Computed values

r²SCAN run on Au6Pd5Mg (Cmmm) finished: EFG V_zz (Mg) = 0.28 ×10²¹ V/m², electric field gradient asymmetry η at the magnesium nucleus = 0.69, modulus of the magnesium nuclear quadrupole coupling e²Qq/h = 1.33 MHz, maximum magnesium nuclear quadrupole resonance (NQR) frequency = 0.369 MHz
HSE run on high carnegieite (AlNaSiO4) finished: calculated smallest direct band-gap energy E_g,dir = 6.36 eV, calculated band-gap energy (incl. SOC) = 6.31 eV
r2SCAN+rVV10 run on C30H22Cl4CuN8O4 (P-1) finished: m*_h (17° off [1−10]) = 49 m0
r²SCAN run on Pd3ScBa2As4 (P-4m2) finished: ρ × λ (worst axis) = 167 ×10⁻¹⁶ Ω m²